At the transition-state theory on r2SCAN+rVV10 level, the reaction [C4H9S]* + Ru(cymene)(chd) → [C4H9S]Ru(cymene)* + chd (Ru(cymene)(chd) = (1,3-cyclohexadiene)(p-cymene)ruthenium) at a full inhibitor layer of butanethiol (bound by BuSH → C4H9S* + ½ H2; 5.7 per nm²) on bare ruthenium(0001) (surface cell area 1.57 nm², p = 10 Pa) (remark: not checked against measurements; from a constrained structure, not a true saddle; the final products' energy is unknown; with estimated vibrations) shows a log₁₀ of the net reaction rate per surface site (s⁻¹) at 150 °C, side reactions ignored of -88.4, a log₁₀ of the net reaction rate per surface site (s⁻¹) at 250 °C, side reactions ignored of -72.1 and a log₁₀ of the net reaction rate per surface site (s⁻¹) at 350 °C, side reactions ignored of -60.9. According to transition-state theory on optB88-vdW//r2SCAN+rVV10, the reaction Mo(CO)6 → Mo(CO)5* + CO* at a full inhibitor layer of methanethiol (bound by MeSH → CH3S* + ½ H2; 8.1 per nm²) on bare tungsten(110) (surface cell area 1.48 nm², p = 10 Pa) (remark: not checked against measurements; a higher saddle may lie on the way; from a constrained structure, not a true saddle; other bonds change too; the inhibitors move aside, over an unknown barrier; the product can fall back, so it assumes a further step that takes 1 s; the top may be a constrained point on the way into the layer; with estimated vibrations) has a log₁₀ of the net reaction rate per surface site (s⁻¹) at 150 °C, side reactions ignored of -35.0, a log₁₀ of the net reaction rate per surface site (s⁻¹) at 250 °C, side reactions ignored of -29.1 and a log₁₀ of the net reaction rate per surface site (s⁻¹) at 350 °C, side reactions ignored of -26.7. According to transition-state theory on r2SCAN+rVV10, the reaction [C5H7O2]* + RuCp2 → C5H5* + [C5H7O2]Ru(C5H5)* (RuCp2 = bis(cyclopentadienyl)ruthenium) at a full inhibitor layer of acetylacetone (enol) (bound by Hacac → C5H7O2* + ½ H2; 3.4 per nm²), less one molecule per cell, on bare TiN(100) surface (surface cell area 1.78 nm², p = 10 Pa) (remark: not checked against measurements; from a constrained structure, not a true saddle; the final products' energy is unknown; with estimated vibrations) has a log₁₀ of the net reaction rate per surface site (s⁻¹) at 150 °C, side reactions ignored of -53.3, a log₁₀ of the net reaction rate per surface site (s⁻¹) at 250 °C, side reactions ignored of -43.1 and a log₁₀ of the net reaction rate per surface site (s⁻¹) at 350 °C, side reactions ignored of -36.1. According to transition-state theory on ωB97M-V//r2SCAN+rVV10, the reaction C6H12BO3* + H* → C6H13BO3 at a full inhibitor layer of pinacolborane (bound by HBpin + H* → BC6H12O2* + H2; 2.8 per nm²) on amorphous SiO$_{2}$ with 4.1×10¹⁴ OH/cm² (lateral cell area: 1.45 nm²) (remark: r2SCAN+rVV10 missed its lab check on layers' densities and losses; one patch of a glass that a learned potential made; the loss may only thin the layer; the reference surface relaxed to a lower form; the slab has a lower form) has a log₁₀ of the net reaction rate per surface site (s⁻¹) at 150 °C, side reactions ignored of -8.5, a log₁₀ of the net reaction rate per surface site (s⁻¹) at 250 °C, side reactions ignored of -4.5, a log₁₀ of the net reaction rate per surface site (s⁻¹) at 350 °C, side reactions ignored of -1.7 and a log₁₀ of the net reaction rate per surface site (s⁻¹) at 450 °C, side reactions ignored of 0.2. According to transition-state theory on rev-vdW-DF2//r2SCAN+rVV10, the reaction Mo(CO)6 → Mo(CO)5* + CO at a full inhibitor layer of 1,3-dimethylimidazol-2-ylidene (bound by IMe → IMe*; 0.9 per nm²) on amorphous Al$_{2}$O$_{3}$ with 7.2×10¹⁴ OH/cm² (surface cell area 1.11 nm², p = 10 Pa) (remark: not checked against measurements; one patch of a glass that a learned potential made; the slab has a lower form; with estimated vibrations) has a log₁₀ of the net reaction rate per surface site (s⁻¹) at 150 °C, side reactions ignored of -5.7, a log₁₀ of the net reaction rate per surface site (s⁻¹) at 250 °C, side reactions ignored of -4.6 and a log₁₀ of the net reaction rate per surface site (s⁻¹) at 350 °C, side reactions ignored of -3.8. According to transition-state theory on HSE06-D3(BJ)//r2SCAN+rVV10, the reaction HfCl4 → HfCl3* + Cl* at a full inhibitor layer of acetic acid (bound by AcOH + OH* → C2H3O2* + H2O; 6.7 per nm²) on amorphous HfO$_{2}$ with 6.7×10¹⁴ OH/cm² (surface cell area 1.19 nm², p = 10 Pa) (remark: not checked against measurements; from a constrained structure, not a true saddle; one patch of a glass that a learned potential made; other bonds change too; the final products' energy is unknown; with estimated vibrations) has a log₁₀ of the net reaction rate per surface site (s⁻¹) at 150 °C, side reactions ignored of -38.3, a log₁₀ of the net reaction rate per surface site (s⁻¹) at 250 °C, side reactions ignored of -28.6 and a log₁₀ of the net reaction rate per surface site (s⁻¹) at 350 °C, side reactions ignored of -23.7. At the transition-state theory on r2SCAN+rVV10 level, the reaction HfCp(NMe2)3 → C11H22HfN3* + H* (by C-H scission; HfCp(NMe2)3 = (cyclopentadienyl)tris(dimethylamido)hafnium) at a full inhibitor layer of CF3COOH (bound by CF3COOH → C2O2F3* + ½ H2; 6.1 per nm²), less one molecule per cell, on bare copper(111) (surface cell area 1.48 nm², p = 10 Pa) (remark: not checked against measurements; a product has no bond to the surface, and might desorb; an unconfirmed saddle; assumes that the H is carried off; the adsorbed precursor is ionized, so this holds only at about one per cell; the inhibitors move aside, over an unknown barrier; with estimated vibrations) shows a log₁₀ of the net reaction rate per surface site (s⁻¹) at 150 °C, side reactions ignored of -0.8, a log₁₀ of the net reaction rate per surface site (s⁻¹) at 250 °C, side reactions ignored of -1.1 and a log₁₀ of the net reaction rate per surface site (s⁻¹) at 350 °C, side reactions ignored of -1.3. At the transition-state theory on optB88-vdW//r2SCAN+rVV10 level, the reaction Hf(NMe2)4 → Hf(NMe2)3* + NMe2* (Hf(NMe2)4 = tetrakis(dimethylamido)hafnium) at a full inhibitor layer of ethanol (bound by EtOH → C2H5O* + ½ H2; 5.9 per nm²) on bare molybdenum(110) (surface cell area 1.54 nm², p = 10 Pa) (remark: not checked against measurements; a product has no bond to the surface, and might desorb; the product can fall back, so it assumes a further step that takes 1 s; with estimated vibrations) shows a log₁₀ of the net reaction rate per surface site (s⁻¹) at 150 °C, side reactions ignored of -36.2, a log₁₀ of the net reaction rate per surface site (s⁻¹) at 250 °C, side reactions ignored of -32.9 and a log₁₀ of the net reaction rate per surface site (s⁻¹) at 350 °C, side reactions ignored of -30.7. At the transition-state theory on rev-vdW-DF2//r2SCAN+rVV10 level, the reaction N-H* + Ru(dmpd)2 → N-Ru(dmpd)* + Hdmpd (Ru(dmpd)2 = bis(2,4-dimethylpentadienyl)ruthenium) at a full inhibitor layer of acetylacetone (enol) (bound by Hacac + NH2* → C5H7O2* + NH3; 3.4 per nm²) on amorphous Si3N4 with 4.3 NH2 and 4.3 NH per nm² (1.16 nm² cell, gas at 10 Pa) (remark: not checked against measurements; from a constrained structure, not a true saddle; its edge-sharing tetrahedra may be unusually reactive; one patch of a glass that a learned potential made; the final products' energy is unknown; the slab has a lower form; with estimated vibrations) shows a log₁₀ of the net reaction rate per surface site (s⁻¹) at 150 °C, side reactions ignored of -109.9, a log₁₀ of the net reaction rate per surface site (s⁻¹) at 250 °C, side reactions ignored of -89.3 and a log₁₀ of the net reaction rate per surface site (s⁻¹) at 350 °C, side reactions ignored of -75.3.